Computed values

Task: estimate the HSE result for tetragonal Ag2CuLiCl4 (space group I-42m).
Answer: theoretical density 3.742 g cm⁻³, avg. NN distance rNN 2.432 Å, cell parameter a 5.651 Å, unit cell dimension c 11.89 Å, average nearest-neighbor distance around Ag (CN = 4) 2.608 Å and average nearest-neighbor distance around Cu (CN = 4) 2.370 Å

Task: estimate the r²SCAN result for tetragonal Co2BaB2 (space group I4/mmm).
Answer: cell parameter a 3.624 Å and unit cell dimension c 11.37 Å

Task: estimate the PET-OMat-S (machine-learned potential) result for trigonal NiRh2Ru7 (space group P3m1).
Answer: elastic constant C44 113.6 GPa and Voigt-Reuss-Hill Poisson ratio ν_VRH 0.277

Task: estimate the r²SCAN+SOC result for trigonal V10Ge7 (space group P-31m).
Answer: electronic DOS in a window of about ±0.4 eV centered on the Fermi energy 0.725 states/eV per atom